We ran HSE06 on Ir on Sn's site in rutile SnO2 (space group P42/mnm) (charge +2, spin 1/2, about D2h symmetry, nucleus: Ir with 6 O at 1.87 to 1.95 Å, part of the defect and with the most spin) (remark: transition-metal guests' couplings missed their lab check; much of the isotropic part may be the PAW potential's error; the PAW potential made test molecules' isotropic parts too large; the orbital term is left out, and may be large; the isotropic part lacks core polarization; in a test radical the isotropic part was over 25% off the all-electron value) and found that its smallest-magnitude principal value of the ¹⁹³Ir hyperfine tensor is -66.8 MHz, its intermediate-magnitude principal value of the ¹⁹³Ir hyperfine tensor is -71.3 MHz and its principal value of A(¹⁹³Ir) with the largest magnitude is -126 MHz. When an Ir atom occupying a Ti lattice site in rutile (TiO₂) (charge +2, spin 3/2, about D2h symmetry, nucleus: Ir with 6 O at 1.89 to 1.94 Å, part of the defect and with the most spin) is calculated with HSE06 (remark: transition-metal guests' couplings missed their lab check; much of the isotropic part may be the PAW potential's error; the PAW potential made test molecules' isotropic parts too large; the orbital term is left out, and may be large; the isotropic part lacks core polarization; in a test radical the isotropic part was over 25% off the all-electron value), the smallest-magnitude principal value of the ¹⁹³Ir hyperfine tensor is -71.3 MHz, the intermediate-magnitude principal value of the ¹⁹³Ir hyperfine tensor is -71.7 MHz and the principal value of A(¹⁹³Ir) with the largest magnitude is -74.7 MHz.